First-principles data

r2SCAN run on tetragonal PtCu2 (No. 139), neutral Pt-site vacancy, 27-atom cell finished: mean outward shift of the defect site's first shell of neighbours = -0.075 Å, largest shift of a host atom = 0.287 Å
PBEsol run on tetragonal HfGeSi4N8 (No. 82), neutral Ge-on-Si antisite, 28-atom cell finished: mean outward shift of the defect site's first shell of neighbours = 0.099 Å, largest shift of a host atom = 0.218 Å
PBEsol run on MgCd2ZnO4 (Pm), neutral Cd vacancy (site 2 of 2), 32-atom cell finished: mean outward shift of the defect site's first shell of neighbours = 0.204 Å, largest shift of a host atom = 0.482 Å
PBE run on monoclinic SnGe4SiN8 (No. 12), neutral N-site vacancy (next to 3 Ge and 1 Sn), 28-atom cell finished: mean outward shift of the defect site's first shell of neighbours = -0.026 Å, largest shift of a host atom = 0.341 Å
r2SCAN run on monoclinic ScInSi2O7 (No. 5), neutral O-site vacancy (site 3 of 4), 33-atom cell finished: mean outward shift of the defect site's first shell of neighbours = -0.329 Å, largest shift of a host atom = 0.330 Å
PBE run on In2Ga2PAs3 (R3m), neutral Ga-on-In antisite (next to 3 As and 1 P), 32-atom cell finished: mean outward shift of the defect site's first shell of neighbours = -0.125 Å, largest shift of a host atom = 0.139 Å
rev-vdW-DF2 run on GeSi7C4 (P3m1), neutral Si vacancy (site 3 of 7), 36-atom cell finished: mean outward shift of the defect site's first shell of neighbours = 0.001 Å, largest shift of a host atom = 2.905 Å
PBE+D3(BJ) run on trigonal WMo3S4Se4 (No. 156), neutral Mo-site vacancy (next to 3 S and 3 Se), 36-atom cell finished: mean outward shift of the defect site's first shell of neighbours = -0.015 Å, largest shift of a host atom = 0.154 Å
LDA run on cubic Sr4Bi3 (No. 220), neutral Bi-site vacancy, 28-atom cell finished: mean outward shift of the defect site's first shell of neighbours = 0.197 Å, largest shift of a host atom = 0.277 Å
PBEsol run on MgW (Cmmm), neutral Mg vacancy, under -1.5% of biaxial strain in the (001) plane, 36-atom cell finished: mean outward shift of the defect site's first shell of neighbours = -0.088 Å, largest shift of a host atom = 0.411 Å
PBEsol run on cubic Cs2PdI6 (No. 225), neutral Pd-site vacancy, 36-atom cell finished: mean outward shift of the defect site's first shell of neighbours = 0.380 Å, largest shift of a host atom = 0.380 Å
r2SCAN run on trigonal In2AlN3 (No. 156), neutral In-site vacancy (site 1 of 2), 24-atom cell finished: mean outward shift of the defect site's first shell of neighbours = 0.163 Å, largest shift of a host atom = 0.299 Å
PBEsol run on tetragonal Cu4TiP2As2 (No. 123), neutral Ti-site vacancy, 36-atom cell finished: mean outward shift of the defect site's first shell of neighbours = -0.071 Å, largest shift of a host atom = 1.054 Å
PBE+D3(BJ) run on In3GaTeSe3 (P3m1), neutral Ga vacancy, 32-atom cell finished: mean outward shift of the defect site's first shell of neighbours = -0.544 Å, largest shift of a host atom = 1.013 Å
PBE run on monoclinic ordered Ge0.2Si0.8 (No. 12), neutral Si-site vacancy (site 3 of 4), 30-atom cell (remark: doubtful: a label or description may not fit the structure that was computed) finished: mean outward shift of the defect site's first shell of neighbours = -0.583 Å, largest shift of a host atom = 2.099 Å
PBE run on SnGeSi (P3m1), neutral Ge vacancy (next to 1 Ge and 3 Sn), 36-atom cell finished: mean outward shift of the defect site's first shell of neighbours = -0.407 Å, largest shift of a host atom = 0.462 Å
PBE+D3(BJ) run on GaSBr (Pmmn), neutral Ga vacancy, 24-atom cell finished: mean outward shift of the defect site's first shell of neighbours = 0.090 Å, largest shift of a host atom = 1.275 Å
PBE+D3(BJ) run on Bi4SeS (P-3m1), neutral Bi vacancy (next to 3 Bi and 3 S), 36-atom cell finished: mean outward shift of the defect site's first shell of neighbours = -0.204 Å, largest shift of a host atom = 0.396 Å
PBE run on orthorhombic W2MoSi6 (No. 21), neutral Mo-site vacancy, 36-atom cell finished: mean outward shift of the defect site's first shell of neighbours = -0.076 Å, largest shift of a host atom = 0.119 Å
PBEsol run on Ir3Rh (I4/mmm), neutral Rh-on-Ir antisite (site 1 of 2), 32-atom cell finished: mean outward shift of the defect site's first shell of neighbours = 0.002 Å, largest shift of a host atom = 0.003 Å
PBEsol run on triclinic Na4SnO3 (No. 1), neutral Na-site vacancy (site 4 of 4), 32-atom cell finished: mean outward shift of the defect site's first shell of neighbours = 0.260 Å, largest shift of a host atom = 0.312 Å
PBEsol run on orthorhombic ordered Ga0.75Al0.25As (No. 25), neutral As-on-Ga antisite (site 1 of 2), 32-atom cell finished: mean outward shift of the defect site's first shell of neighbours = 0.122 Å, largest shift of a host atom = 0.138 Å
PBEsol run on trigonal LaYO3 (lanthanum yttrium oxide) (No. 156), neutral O-site vacancy (3-fold site), 30-atom cell finished: mean outward shift of the defect site's first shell of neighbours = 0.074 Å, largest shift of a host atom = 0.454 Å
r2SCAN run on MoW2N3 (R32), neutral W vacancy, 24-atom cell finished: mean outward shift of the defect site's first shell of neighbours = 0.067 Å, largest shift of a host atom = 0.079 Å
PBE+D3(BJ) run on WMo3Se8 (Pmm2), neutral Se vacancy (site 1 of 4), 24-atom cell finished: mean outward shift of the defect site's first shell of neighbours = -0.046 Å, largest shift of a host atom = 0.056 Å
PBEsol run on tetragonal Hf2ZrTiO8 (No. 121), neutral Ti-on-Hf antisite, 24-atom cell finished: mean outward shift of the defect site's first shell of neighbours = -0.162 Å, largest shift of a host atom = 0.249 Å
r²SCAN+D3(BJ) run on NbTiS4 (P-6m2), neutral Ti-on-Nb antisite, 24-atom cell finished: mean outward shift of the defect site's first shell of neighbours = -0.025 Å, largest shift of a host atom = 0.076 Å
r2SCAN run on monoclinic Mg4HfZrO8 (No. 12), neutral Hf-on-Mg antisite (4-fold site), 28-atom cell finished: mean outward shift of the defect site's first shell of neighbours = -0.054 Å, largest shift of a host atom = 0.209 Å
PBEsol run on tetragonal FeCo4Ni3 (No. 115), neutral Ni-on-Fe antisite, 32-atom cell finished: mean outward shift of the defect site's first shell of neighbours = -0.004 Å, largest shift of a host atom = 0.017 Å
r2SCAN run on D022 titanium trialuminide, neutral Ti-site vacancy, 36-atom cell finished: mean outward shift of the defect site's first shell of neighbours = -0.022 Å, largest shift of a host atom = 0.145 Å
r2SCAN run on monoclinic YSc2InN4 (No. 10), neutral Y-on-In antisite, 32-atom cell finished: mean outward shift of the defect site's first shell of neighbours = 0.007 Å, largest shift of a host atom = 0.034 Å
PBEsol run on Si4C (Cm), neutral Si vacancy (site 1 of 8), 30-atom cell finished: mean outward shift of the defect site's first shell of neighbours = -0.481 Å, largest shift of a host atom = 0.516 Å